{"compound": "NdNiAl2", "space_group": "Cmcm, No. 63", "system": "+2% uniaxial strain along [001]", "method": "PET-OMat-S (machine-learned potential)", "E_strain [meV per atom]": 2.041, "σ (uniaxial, tension positive) [GPa]": 1.710}
{"compound": "Sc5Co4Ga", "space_group": "P4/mmm, No. 123", "system": "+2.4% uniaxial strain along [100]", "method": "SevenNet-l3i5 (machine-learned potential)", "E_strain [meV per atom]": 2.680, "σ (uniaxial, tension positive) [GPa]": 2.196}
{"compound": "La5Ag4Sn", "space_group": "P4/mmm, No. 123", "system": "+2.25% shear strain between [110] and [001]", "method": "PET-OMat-S (machine-learned potential)", "E_strain [meV per atom]": 0.895, "shearing stress (τ) [GPa]": 0.443}
{"compound": "Ni2SiO4 spinel", "system": "+1% biaxial strain in the (001) plane", "method": "rigid-ion Morse (force field)", "E_strain [meV per atom]": 2.003, "average in-plane stress (tensile positive) [GPa]": 3.317}
{"compound": "51R-SiC", "system": "+3.6% uniaxial strain along [0001], other dimensions held", "method": "GGA-PBEsol", "E_strain [meV per atom]": 21.52, "σ (uniaxial, tension positive) [GPa]": 18.04}
{"compound": "Pd10CdGaAs2", "space_group": "Pmmm, No. 47", "system": "-1% biaxial strain in the (100) plane", "method": "PET-OMAD-S (machine-learned potential)", "E_strain [meV per atom]": 1.854, "average in-plane stress (tensile positive) [GPa]": -1.980}
{"compound": "Co3Ni", "space_group": "I4/mmm, No. 139", "system": "-1% uniaxial strain along [110]", "method": "MEAM (force field)", "E_strain [meV per atom]": 0.901, "σ (uniaxial, tension positive) [GPa]": -2.669}
{"compound": "2H-ScCuO2", "space_group": "P63/mmc, No. 194", "system": "+1.5% uniaxial strain along [0001], other dimensions held", "method": "r2SCAN meta-GGA", "E_strain [meV per atom]": 3.225, "σ (uniaxial, tension positive) [GPa]": 5.691}
{"compound": "EuHCl", "space_group": "P4/nmm, No. 129", "system": "-0.5% uniaxial strain along [110]", "method": "PET-OMat-S (machine-learned potential)", "E_strain [meV per atom]": 0.097, "σ (uniaxial, tension positive) [GPa]": -0.337}
{"compound": "β-Mg2Si", "system": "+0.8% uniaxial strain along [111]", "method": "optB88-vdW", "E_strain [meV per atom]": 0.450, "σ (uniaxial, tension positive) [GPa]": 0.852}
{"compound": "Sc2AgZn", "space_group": "Pmma, No. 51", "system": "+1% biaxial strain in the (001) plane", "method": "MACE-MPA-0 (machine-learned potential)", "E_strain [meV per atom]": 1.685, "average in-plane stress (tensile positive) [GPa]": 1.350}
{"compound": "Nb4V2Mo3", "space_group": "P-3m1", "system": "+2% biaxial strain in the (0001) plane", "method": "r2SCAN meta-GGA", "remark": "doubtful", "E_strain [meV per atom]": 9.206}